NiGd₄Ce₂O₁₂ (space group P-1); r²SCAN; V/N: 13.7 Å3/atom
Cu₂₄AsSe₆S₅ (space group P1); GGA-PBEsol; V/N: 15.4 Å3/atom
TaKSi₂O₇ (space group P4bm); r²SCAN; V/N: 14.0 Å3/atom
Pd₁₁CuGdCa₃O₁₆ (space group Cm); r²SCAN; V/N: 12.0 Å3/atom
Pt₃LaP (space group P4/nmm); r²SCAN; V/N: 18.5 Å3/atom
Rh₃ScGe₂ (space group Imma); r²SCAN; V/N: 16.3 Å3/atom
TaIr4Ge (space group C222); r²SCAN; V/N: 15.2 Å3/atom
ReNb₁₀RhSr₈Tl₄O₄₀ (space group P4/m); r²SCAN; V/N: 14.5 Å3/atom
AlGaRu₂Si (space group I4mm); r²SCAN; V/N: 13.3 Å3/atom
Pb₂Rh₂Mg (space group P-3m1); r²SCAN; V/N: 20.2 Å3/atom
ZrSi₃S₈ (space group P2₁/c); r²SCAN+rVV10; V/N: 23.1 Å3/atom
Ni₄MnZr (space group F-43m); r²SCAN; V/N: 12.8 Å3/atom
ThCeO₄ (space group Pmmn); r²SCAN; V/N: 14.0 Å3/atom
AlIn₂N₃ (space group Cmc2₁); r²SCAN+rVV10; V/N: 13.5 Å3/atom
Nb₂BaO₃ (space group I4/mmm); r²SCAN; V/N: 15.5 Å3/atom
phenakite-type Be₂GeO₄; r²SCAN; V/N: 9.4 Å3/atom
VTiLa₂NaKO₈ (space group P4mm); r²SCAN; V/N: 13.6 Å3/atom
Al₄CaSiN₆ (space group P2₁); r²SCAN; V/N: 11.1 Å3/atom
Pt₃Te₅Se (space group P31m); r²SCAN+rVV10; V/N: 24.3 Å3/atom
ordered Mg₀.₅Zn₀.₅GaAlTeSe₃ (space group P-3m1); r²SCAN+rVV10; V/N: 25.4 Å3/atom
Zn₁₆RuGe₈Si₇As₃₂ (space group P-4); r²SCANh; V/N: 21.9 Å3/atom
Ti₄ScN₄ (space group C2/m); GGA-PBEsol; V/N: 10.7 Å3/atom
Ga₄ZnCo₂Si (space group P2); r²SCAN+rVV10; V/N: 14.6 Å3/atom
SnClF₃ (space group I4₁/a); r²SCAN; V/N: 19.0 Å3/atom
PtRb₂P₂ (space group Cmcm); r²SCAN+rVV10; V/N: 28.1 Å3/atom
Zr₃AsSe (space group Pnma), spin-restricted; r²SCAN; V/N: 20.1 Å3/atom
Ga₇Ru₈Ta₂Ge (space group Amm2); r²SCAN; V/N: 14.2 Å3/atom
cadmium orthosilicate (Cd₂SiO₄) (space group R-3); r²SCAN+rVV10; V/N: 13.7 Å3/atom
Al₁₀Sr₃Si₂ (space group I4/mmm); r²SCAN; V/N: 21.6 Å3/atom
Ni₂TmSi₂ (space group I4/mmm); r²SCAN; V/N: 14.4 Å3/atom
Tl₂Hf₂N (space group P-3m1); r²SCAN+rVV10; V/N: 18.7 Å3/atom
NiMg₄O₅ (space group Ama2); r²SCAN+U; V/N: 9.4 Å3/atom